compound  symmetry  system  method  remark  result
Al2Sc  Fd-3m, No. 227  free-standing 0.5 nm thick (100) film, 5 atomic planes, Al termination top and bottom, 300 K, I ∥ the less conductive in-plane <110> axis  PBEsol on rescaled r2SCAN geometries  not checked against measurements  ballistic Landauer conductance per width 2.88 G₀/nm; area-normalized ballistic conductance 0.445 ×10¹⁵ S/m²; ballistic conductance per unit area relative to bulk 0.817; CRTA conductivity divided by the bulk value at identical τ 0.962
MoSi2  I4/mmm, No. 139  free-standing 0.59 nm thick (101) film, 6-atomic-layer slab, both surfaces Si-terminated, unrelaxed spacing of 0.99 Å to the subsurface Mo layer, ordered N adlayer (7.4 atoms/nm²) on the top surface, T = 300 K, transport along [1-1-1]  RPBE on rescaled r2SCAN geometries  not checked against measurements; partly reconstructed from the ideal cut; functionals differ widely on its moments  ballistic conductance per unit width for a Fermi level shift of -0.2 eV 3.62 G₀/nm; ballistic conductance per unit width for a Fermi level shift of -0.1 eV 3.41 G₀/nm; ballistic conductance per unit width for a Fermi level shift of +0.1 eV 3.74 G₀/nm; ballistic conductance per unit width for a Fermi level shift of +0.2 eV 3.65 G₀/nm
Ru2Si  Pnma, No. 62  free-standing 0.7 nm thick (100) film, slab of 16 atomic planes cleaved to leave Ru 0.18 Å above the underlying Si plane on each face, conduction along [001] at 300 K  PBEsol + non-self-consistent spin-orbit coupling on rescaled r2SCAN geometries  not checked against measurements; functionals differ widely on its moments  ballistic Landauer conductance per width 3.03 G₀/nm; area-normalized ballistic conductance 0.335 ×10¹⁵ S/m²; ballistic conductance per unit area relative to bulk 0.656; CRTA conductivity divided by the bulk value at identical τ 0.374
Al3Ir  P63/mmc, No. 194  free-standing 0.39 nm thick (0001) film, 3-atomic-layer slab, Al-terminated on both sides, unrelaxed spacing of 1.32 Å to the subsurface Al/Ir layer, T = 300 K, transport along [11-20]  RPBE on rescaled r2SCAN geometries  not checked against measurements; very sensitive to the Fermi level; run without spin, though it may be magnetic  ballistic conductance per unit width for a Fermi level shift of -0.2 eV 2.32 G₀/nm; ballistic conductance per unit width for a Fermi level shift of -0.1 eV 2.43 G₀/nm; ballistic conductance per unit width for a Fermi level shift of +0.1 eV 5.46 G₀/nm; ballistic conductance per unit width for a Fermi level shift of +0.2 eV 4.38 G₀/nm
ScAl  Pm-3m, No. 221  free-standing 0.48 nm thick (110) film, at 300 K, for charge transport in the [1-10] direction in a slab of 2 atomic planes  PBEsol on rescaled r2SCAN geometries  not checked against measurements  ballistic Landauer conductance per width 4.51 G₀/nm; area-normalized ballistic conductance 0.739 ×10¹⁵ S/m²; ballistic conductance per unit area relative to bulk 1.94; CRTA conductivity divided by the bulk value at identical τ 1.68
WC  P-6m2  free-standing 0.71 nm thick (0001) film, 5 atomic layers, both faces W-terminated, with 6.8 N atoms/nm² adsorbed in an ordered layer on the top face, 300 K, current along [11-20]  PBEsol on rescaled r2SCAN geometries  not checked against measurements  ballistic Landauer conductance per width 6.14 G₀/nm; area-normalized ballistic conductance 0.673 ×10¹⁵ S/m²; ballistic conductance per unit area relative to bulk 2.22; CRTA conductivity divided by the bulk value at identical τ 1.99; G_bal/G_bal,clean along the same crystal direction 1.07
Al3Hf  I4/mmm, No. 139  free-standing 1.16 nm thick (101) film, D0₂₂ structure, 13 atomic layers, Al-terminated on both faces with the cut 0.90 Å above the next Al layer, 300 K, current along [010]  PBEsol + non-self-consistent spin-orbit coupling on rescaled r2SCAN geometries  not checked against measurements; partly reconstructed from the ideal cut  ballistic conductance per unit width for a Fermi level shift of -0.2 eV 6.68 G₀/nm; ballistic conductance per unit width for a Fermi level shift of -0.1 eV 6.28 G₀/nm; ballistic conductance per unit width for a Fermi level shift of +0.1 eV 4.94 G₀/nm; ballistic conductance per unit width for a Fermi level shift of +0.2 eV 4.76 G₀/nm
Mo  Im-3m, No. 229  free-standing 4.91 nm thick (110) film, at 300 K, for charge transport in the [1-1-1] direction in a slab of 22 atomic planes  RPBE on rescaled r2SCAN geometries  not checked against measurements  ballistic conductance per unit width for a Fermi level shift of -0.2 eV 72.9 G₀/nm; ballistic conductance per unit width for a Fermi level shift of -0.1 eV 75.3 G₀/nm; ballistic conductance per unit width for a Fermi level shift of +0.1 eV 81.4 G₀/nm; ballistic conductance per unit width for a Fermi level shift of +0.2 eV 89.3 G₀/nm